monoclinic hafnium(IV) oxide in P21/c, No. 14, S(O)-Ca(Hf) pair, charge 0, on the O site with 3 Hf at 2.04 to 2.14 Å / r2SCAN meta-GGA / Bader charge of one O atom 1.8 Å from the defect center -1.19 e / Bader charge of one O atom 2.3 Å from the defect center (lower value of the 2 types at that distance) -1.36 e / partial charge q from Bader analysis of one O atom 2.3 Å away from the defect center, the higher in signed value of 2 types there -1.29 e / average partial charge from Bader analysis of 2 hafnium atoms 2.6 Å away from the defect center 2.56 e / Bader charge of one O atom 3.0 Å from the defect center -1.34 e / average partial charge from Bader analysis of 2 oxygen atoms 3.2 Å away from the defect center -1.32 e